First-principles data

Q: What does MACE-MPA-0 (machine-learned potential) give for PdNiP (palladium nickel phosphide) (space group P4/nmm, tetragonal)?
A: The energy of formation is -0.5 eV/atom.

Q: What does SevenNet-l3i5 (machine-learned potential) give for Mg3IrCu2 intermetallic (space group P-3m1, trigonal)?
A: The energy of formation is -0.2 eV/atom.

Task: estimate the BEEF-vdW result for Pd3Au3Ga2 intermetallic (space group P-62m, hexagonal) (remark: doubtful: it includes the strain energy of another functional's geometry).
Answer: energy of formation -0.3 eV/atom

When V2O4 (α, P21/c) is measured, the formation enthalpy is -341.1 kcal/mol (298 K).
Q: What does WC give for VO2 (vanadium oxide) (space group Cmcm, orthorhombic) (remark: doubtful: it includes the strain energy of another functional's geometry)?
A: The energy of formation is -2.5 eV/atom.

Q: What does HSE06 give for MnAu6Ag2 intermetallic (space group C2/m, monoclinic)?
A: The energy of formation is -0.2 eV/atom.

Q: What does PBEsol give for Ba5SrLu4O10Te2 (space group I4mm)?
A: The energy of formation is -3.0 eV/atom.

Q: What does r2SCAN give for Au5Sn2Sb2 (gold tin antimonide) (space group C2/m, monoclinic)?
A: The energy of formation is 0.0 eV/atom.

Task: estimate the WC result for CsMgAgS2 (space group Cmme).
Answer: energy of formation -1.1 eV/atom

Q: What does r2SCAN give for Al2B3Ga2InP8 (space group P2, monoclinic)?
A: The energy of formation is -0.3 eV/atom.

Task: estimate the PBEsol result for CaCu2Al2 intermetallic (space group P4/nmm, tetragonal).
Answer: energy of formation -0.3 eV/atom

Task: estimate the optB88-vdW result for TaTe5 (tantalum telluride) (space group Cmcm, orthorhombic) (remark: doubtful: it includes the strain energy of another functional's geometry).
Answer: energy of formation -0.1 eV/atom

Q: What does PET-OMat-S (machine-learned potential) give for TaPd2Zn intermetallic (space group P4/mmm, tetragonal)?
A: The energy of formation is -0.4 eV/atom.

Q: What does MACE-MPA-0 (machine-learned potential) give for V2Fe3S4 (vanadium iron sulfide) (space group Cm, monoclinic)?
A: The energy of formation is -0.5 eV/atom.

Task: estimate the HSE06 result for Ti3Cu2AgS8 (titanium copper silver sulfide) (space group R-3m, rhombohedral).
Answer: energy of formation -1.0 eV/atom

Task: estimate the HSE06 result for ZrTi2Pd5 intermetallic (space group Imm2, orthorhombic) (remark: doubtful: it includes the strain energy of another functional's geometry).
Answer: energy of formation -0.8 eV/atom

Q: What does LDA give for NOTi4 (space group I4_1md, tetragonal) (remark: doubtful: it includes the strain energy of another functional's geometry)?
A: The energy of formation is -2.0 eV/atom.

Q: What does mBEEF give for RbKMg6Cd2P6 (space group Fmm2)?
A: The energy of formation is -0.6 eV/atom.

Task: estimate the rev-vdW-DF2 result for Sc2Se3 (scandium selenide) (space group P-3m1, trigonal).
Answer: energy of formation -1.7 eV/atom

Task: estimate the OFR2 result for NbMoC2 (niobium molybdenum carbide) (space group P-62m, hexagonal).
Answer: energy of formation -0.3 eV/atom

Q: What does SevenNet-l3i5 (machine-learned potential) give for V4W3Cr intermetallic (space group P4/mmm, tetragonal)?
A: The energy of formation is -0.1 eV/atom.

Q: What does r²SCAN+D3(BJ) give for InSb3STe5 (space group Cm)?
A: The energy of formation is -0.2 eV/atom.

Q: What does AM05 give for HfNb2Ir9 (space group P-3m1)?
A: The energy of formation is -0.7 eV/atom.

Task: estimate the r2SCAN result for MgYScAl (space group F-43m).
Answer: energy of formation -0.3 eV/atom

Q: What does PBEsol give for Pd8SeTe (space group C2, monoclinic)?
A: The energy of formation is -0.2 eV/atom.

Task: estimate the WC result for Al5As2N3 (space group C2, monoclinic) (remark: doubtful: it includes the strain energy of another functional's geometry).
Answer: energy of formation -0.8 eV/atom

Task: estimate the SevenNet-l3i5 (machine-learned potential) result for Hf2S3SnTe5Ti (space group Pm, monoclinic) (remark: doubtful: it includes the strain energy of another functional's geometry).
Answer: energy of formation -0.8 eV/atom

Task: estimate the PBEsol result for AsGa4InP4 (space group R3m, rhombohedral).
Answer: energy of formation -0.3 eV/atom

Q: What does optPBE-vdW give for Ti2MoFe (space group P4/mmm) (remark: doubtful: it includes the strain energy of another functional's geometry)?
A: The energy of formation is -0.2 eV/atom.

Q: What does PBEsol give for Ca10N4SSe3 (space group P1, triclinic)?
A: The energy of formation is -1.4 eV/atom.

Task: estimate the HSE06 result for Ca6Ge3SiSr2 (space group Pm, monoclinic).
Answer: energy of formation -0.6 eV/atom

Task: estimate the rVV10 result for MoSSe3W (space group P2_1/m, monoclinic).
Answer: energy of formation -0.6 eV/atom

Q: What does PBEsol give for AsLu2PPt10 (space group I4/mmm, tetragonal)?
A: The energy of formation is -0.8 eV/atom.